0.50 ML O/W(110) in the (2×1) phase (3-fold hollow sites), MoCl5 adsorbed on a full inhibitor layer of aniline (bound by aniline → C6H6N* + ½ H2; 3.5 per nm²), less one molecule per cell,, A = 1.70 nm² per cell | optB88-vdW//r²SCAN+rVV10 (remark: not checked against measurements) | energy of molecular adsorption, with negative values meaning bound -2.19 eV
amorphous HfO2 with 6.7 OH/nm², (cyclopentadienyl)trimethoxohafnium adsorbed on a full inhibitor layer of butanethiol (bound by BuSH + OH* → C4H9S* + H2O; 3.3 per nm²), less one molecule per cell,, A = 1.19 nm² per cell | r²SCAN+rVV10 (remark: not checked against measurements; one patch of a glass that a learned potential made) | energy of molecular adsorption, with negative values meaning bound -1.56 eV
Mo native oxide, modeled as a-MoO3 with 4.1 OH/nm², MoO2Cl2 adsorbed on a full inhibitor layer of ethanol (bound by EtOH + OH* → C2H5O* + H2O; 3.4 per nm²), less one molecule per cell,, A = 1.46 nm² per cell | rev-vdW-DF2//r²SCAN+rVV10 (remark: not checked against measurements; one patch of a glass that a learned potential made) | energy of molecular adsorption, with negative values meaning bound -0.70 eV
hydroxylated monoclinic ZrO2(-111), with 4.5 bridging OH per nm², tris(acetylacetonato)ruthenium adsorbed, 1.33 nm² cell | rev-vdW-DF2//r²SCAN+rVV10 (remark: not checked against measurements; a lower, reacted state exists) | energy of molecular adsorption, with negative values meaning bound -1.08 eV